DFT results

According to r²SCAN+rVV10, a Ta atom (in C8H24N4Ta; bonded to 4 N, and to Ge of the surface) of reacted Ta(NMe2)5 (split into C8H24N4Ta (on Ge) and C2H6N (on Ge)) on bare (100)-oriented germanium surface with asymmetric dimers in a primitive (2×2) pattern (θ = 0.78 nm⁻²) (remark: other products may be lower) has a shortest Ta–N bond length of 1.97 angstrom, a largest bonded Ta–N distance of 2.03 angstrom, an adsorbate–surface Ta–Ge bond length of 2.79 angstrom and a height relative to the topmost heavy atom of the surface before adsorption of 2.5 angstrom.